r²SCAN+U gives La₄Co₃O₉ (space group Pnma) a net magnetic moment μ of 0.00 μB per atom.
r²SCAN gives bismuth tungstate (space group Aea2) a net magnetic moment μ of 0.00 μB per atom.
r²SCAN predicts that rock-salt scandium arsenide has a net magnetic moment μ of 0.00 μB per atom.
r²SCAN+U predicts that RbLa₂Mn₂O₇ (space group I4/mmm) (remark: the magnetic order is undecided) has a net magnetic moment μ of 0.58 μB per atom.
HSEsol gives In4SnSe8 (space group R3m) a net magnetic moment μ of 0.00 μB per atom.
r²SCAN gives CoGa4 (space group R-3m) a net magnetic moment μ of 0.00 μB per atom.
r²SCAN predicts that MnGa2Se4 (space group I-42m) has a net magnetic moment μ of 0.00 μB per atom.
r²SCAN+rVV10 predicts that CaB2C6 (space group Amm2) has a net magnetic moment μ of 0.00 μB per atom.
r²SCAN predicts that B2 ScZn has a net magnetic moment μ of 0.00 μB per atom.
r²SCAN predicts that NdCdAsO (space group P4/nmm) (remark: 4f moments left out) has a net magnetic moment μ of 0.00 μB per atom.
r²SCAN gives Mg₂ScSbO₆ (space group R3) a net magnetic moment μ of 0.00 μB per atom.
r²SCAN+U gives Mn₇F₁₆ (space group R-3) a net magnetic moment μ of 0.00 μB per atom.